Simulation summary

crystal; system; theory; remark; net Ru growth per cycle (200 °C) [atoms/nm²]
thermal ALD of Ru on Ru(10-15) from Ru(chd)(CO)3, then H2O; doses: 10 Pa for 2 s then 100 Pa for 10 s, with 5 s purges, chd: 1,3-cyclohexadiene; a mean-field microkinetic model on optB88-vdW//rev-vdW-DF2 (worse than guessing on published processes); "this model missed its lab check; every site acts as a step edge in the model; the precursor already loosens a ligand as it lands; the model has no sink for the precursor's carbon, so any that stays limits growth; unlimited, CVD-like growth from an endless supply of gas"; 42